Calculated properties

- ordered In0.5Al0.5P in P3m1, no. 156, +2% biaxial (11-20) strain at constant perpendicular cell length: PBEsol (remark: without LO-TO splitting) highest phonon wavenumber at q = 0 (without LO–TO splitting) 386 cm⁻¹
- ordered Sn0.25Si0.25Ge0.5 in I-42d, no. 122, uniaxial strain ∥ [001]: -1%: PET-MAD-S 1.6 (machine-learned potential) (remark: without LO-TO splitting) highest phonon wavenumber at q = 0 (without LO–TO splitting) 383 cm⁻¹
- NaScF4 in R-3m, no. 166: SevenNet-0 (machine-learned potential) (remark: without LO-TO splitting) highest phonon wavenumber at q = 0 (without LO–TO splitting) 455 cm⁻¹
- θ-TaN in P-6m2, no. 187: PBE (remark: without LO-TO splitting) highest phonon wavenumber at q = 0 (without LO–TO splitting) 530 cm⁻¹